Calculated properties

Cu5Pt4 (space group I4/mmm), (001) surface, 7.6 Å thin film; HSE06 (remark: doubtful: it includes the strain energy of another functional's geometry); surface energy: 1.77 J/m²
Co2AsPS2 (space group Pm); evGW@r2SCAN (remark: doubtful); computed band gap: 1.31 eV
ordered CuSe0.5Te0.5 (space group I-42d); PET-MAD-S 1.6 (machine-learned potential); bulk modulus: 72 GPa
ordered Ta0.5Nb0.5C (space group R3m), (11-20) surface, 4.6 Å thin film; HSE12s+SOC; density of states within about 0.2 eV of the Fermi level: 0.398 states/eV per atom
AlGa2InSb4 (space group I-42m), neutral missing Sb atom (v_Sb), 32-atom supercell, referenced to the pure elements; optB88-vdW (remark: doubtful: it includes the strain energy of another functional's geometry); formation energy: 2.11 eV
Heusler GaMnCo2, substitutional Re impurity at the Ga site (Re_Ga), 12.5% Re doping; PBEsol; density of states within about 0.4 eV of the Fermi level: 0.589 states/eV per atom; net spin moment of the cell: 36.01 μB; largest spin moment on one atom: 2.881 μB
CrSb3S8 (space group R-3m), nanosheet, 1-layer-thick film; HSE03; computed band gap: 0.00 eV
InSn5GaBi (space group P4/mmm); GAM (remark: doubtful: it includes the strain energy of another functional's geometry); formation energy: -0.03 eV per atom
ZnTi4N3 (space group P6_3/mmc), substitutional C impurity at the N site (C_N) (site 2 of 2), 5.56% C doping; PBEsol; density of states within about 0.4 eV of the Fermi level: 0.474 states/eV per atom
InLiCa10 (space group P-1); PET-OMat-S (machine-learned potential); bulk modulus: 18 GPa
BiInAg (space group Immm), (100) surface, 6.2 Å thin film; HSE03; work function: 3.78 eV
anticotunnite lithium oxide, substitutional P impurity at the O site (P_O), substitution level 1/16; PBEsol; net spin moment of the cell: 1 μB; largest spin moment on one atom: 0.364 μB
Au4CsRbP2 (space group F222); r²SCAN; lattice constant a: 8.637 Å; lattice constant b: 8.638 Å; lattice constant c: 14.12 Å; density: 6.738 g/cm³; mean distance to the nearest neighbour: 2.709 Å; mean distance from P to its 4 nearest neighbours: 2.333 Å
SnGe5S3Te3 (space group P1), substitutional Ga impurity at the Ge site (Ga_Ge) (site 3 of 5), substitution level 1/10; r²SCAN (remark: doubtful: it includes the strain energy of another functional's geometry); substitution energy: -0.17 eV
Na2KCsSeTe (space group P4mm); mBEEF; volume: 34.9 Å³ per atom
AgPd4Sr (space group F-43m), substitutional Ba impurity at the Sr site (Ba_Sr), substitution level 1/4; SevenNet-l3i5 (machine-learned potential); substitution energy: 0.41 eV